Computed values

Compound; Symmetry; Theory; Result
GeRhSc2Si; C2/m, monoclinic; r²SCAN; "electric field gradient Vzz at Si -2.27 ×10²¹ V/m²; EFG asymmetry parameter η at the Si site 0.60"
LaMnNbO6Sr; Pc, monoclinic; r²SCAN+U; me* 4.40 m0
Mn2VO9; P21; HSE; calculated smallest direct band-gap energy Eg,dir 2.10 eV
La4MgSn12; Im-3m, cubic; r²SCAN; "volume-normalized absorption cross section of a small nanosphere in water (400–700 nm) 13 μm²/μm³; volume-normalized absorption cross section of a small nanosphere in water (700–1350 nm) 3.1 μm²/μm³"
BiY2; I4/mmm, tetragonal; r²SCAN+rVV10; B0 56 GPa
LaRb2Te4U; P2/m, monoclinic; r²SCAN+rVV10; Js 0.11 T
Ir3La2Sn4Zn; P-4m2, tetragonal; r²SCAN; "Zn quadrupolar coupling constant CQ (absolute value) 2.78 MHz; highest NQR transition frequency for Zn 0.833 MHz"
PdSiZr4; P4/mcc, tetragonal; r²SCAN; B0 130 GPa
BaCa6Mg2; C2/m, monoclinic; r²SCAN; "distance between the nearest calcium and magnesium atoms 3.42 Å; distance between the nearest barium and magnesium atoms 3.87 Å"
As2GaK2Li; Cmce, orthorhombic; r²SCAN shifted to the HSE06 gap; "RI at 589 nm (along a) 3.39; refractive index n along [010] at λ = 589 nm 3.16; refractive index for 589 nm light polarised parallel to the c-axis 3.25"
Ca5Pd3; I4/mcm; r²SCAN; "imaginary part of the interband dielectric function at 3 eV 5.9; imaginary part of the interband dielectric function at 5 eV 3.1"
Br9Mn2SnTl3; P-3m1, trigonal; r²SCAN+U+rVV10; "electron effective mass in the ab plane 0.37 m0; effective mass of electrons along the crystallographic c axis 0.35 m0"
Sc4Si2N; I4/mmm; r²SCAN; "d ln M/d ln V 2.19; bulk modulus under hydrostatic loading 107 GPa"
Y3Ir2In4; P-6; r²SCAN; "electric field gradient Vzz at Y 2.54 ×10²¹ V/m²; EFG asymmetry parameter η at the Y site 0.17"
Cs2(NO2)(NO3); Ima2; r²SCAN shifted to the HSE06 gap; "direct absorption onset at α = 1 μm⁻¹ 4.34 eV; calculated offset of the absorption onset above the band gap 0.09 eV; direct absorption onset at α = 10 μm⁻¹ 6.37 eV; α_dir(589 nm) 0.00 per μm; maximum theoretical PV efficiency for a 0.5-micrometer-thick absorber (direct absorption only) 0.0 %"
BaSc2Bi2S; P4/mmm; r²SCAN+rVV10; "average Bader volume of Ba 30.5 Å^3; average Bader volume of Sc 12.2 Å^3; average Bader volume of Bi 45.6 Å^3; average Bader volume of S 26.8 Å^3"
C10H12S3; C2/m; r²SCAN+rVV10 shifted to the HSE06 gap; "calculated offset of the absorption onset above the band gap 0.04 eV; direct absorption onset at α = 10 μm⁻¹ 2.75 eV; α_dir(589 nm) 0.00 per μm; maximum theoretical PV efficiency for a 0.5-micrometer-thick absorber (direct absorption only) 7.1 %"
AcSe4Tl5; C2/m, monoclinic; r²SCAN+rVV10; me* 0.33 m0
SrPuV2O8; I-4m2; r²SCAN; "effective DOS Nv (T = 300 K) 7.3e+20 per cm³; ΔE to next VB (same spin) 0.02 eV; energy offset to the valence-band maximum of the other spin channel 0.49 eV"
lapieite (CuNiS3Sb); -; r²SCAN shifted to the HSE06 gap; "RI at 589 nm (along a) 3.94; refractive index n along [010] at λ = 589 nm 4.98; refractive index for 589 nm light polarised parallel to the c-axis 4.91"
Ba2PdRhZn6; Fm-3m, cubic; r²SCAN; "imaginary part of the interband dielectric function at 0.5 eV 14; imaginary part of the interband dielectric function at 0.75 eV 26; imaginary part of the interband dielectric function at 1 eV 6.3; imaginary part of the interband dielectric function at 1.25 eV 3.6; imaginary part of the interband dielectric function at 1.5 eV 7.5; imaginary part of the interband dielectric function at 2 eV 9.1"
Ni3InTe2; I4/mmm; r²SCAN; "C11 117 GPa; C12 55.4 GPa; C13 56.1 GPa; C33 198 GPa; C44 37.2 GPa; C66 32.1 GPa"
ordered GaSb0.5P0.5; P-4m2, tetragonal; r²SCAN+rVV10 shifted to the HSE06 gap; "n(0) 3.40; electronic dielectric constant 11.5; refractive index n (λ = 589 nm) 3.93; birefringence in the long-wavelength limit 0.058; birefringence at 589 nm 0.020; direct absorption onset at α = 1 μm⁻¹ 1.02 eV"
Ir6MnRu; P-6m2, hexagonal; r²SCAN; "average Bader volume of Mn 9.0 Å^3; average Bader volume of Ru 12.4 Å^3; average Bader volume of Ir 15.1 Å^3"
CuNa2O7P2; C2/c, monoclinic; r²SCAN+U; "E_hull 0.0 meV atom⁻¹; density 3.09 g/cm³"
CoLi4O4; P-1, triclinic; r²SCAN+U; magnetization M 0.00 μB/atom
AuGa3Ge2Sr3; P-62m, hexagonal; r²SCAN; calculated band gap Eg 0.00 eV
Cl9Cs3Lu2; R-3c, rhombohedral; r²SCAN+rVV10 shifted to the HSE06 gap; "direct absorption onset at α = 1 μm⁻¹ 6.65 eV; calculated offset of the absorption onset above the band gap 0.14 eV; direct absorption onset at α = 10 μm⁻¹ 6.74 eV; α_dir(589 nm) 0.00 per μm; maximum theoretical PV efficiency for a 0.5-micrometer-thick absorber (direct absorption only) 0.0 %"
CrF6K2Sn; C2/m, monoclinic; r²SCAN+U; mean atomic spin moment of chromium including its induced spin density 4 μ_B
Hf2O7Sc2; C2/m, monoclinic; r²SCAN; "distance between the nearest hafnium and oxygen atoms 1.90 Å; distance between the nearest scandium and oxygen atoms 2.04 Å"
FeLi4O12Po3; P2, monoclinic; r²SCAN shifted to the HSE06 gap; "n(0) 2.52; electronic dielectric constant 6.36; refractive index n (λ = 589 nm) 2.72; birefringence in the long-wavelength limit 0.302; birefringence at 589 nm 0.584; direct absorption onset at α = 1 μm⁻¹ 1.15 eV"
CuMg3; Pnma, orthorhombic; r²SCAN; "n(Cu 3d) per atom summed over filled states 9.9; DOS-weighted average of E − EF over occupied Cu 3d states -3.30 eV"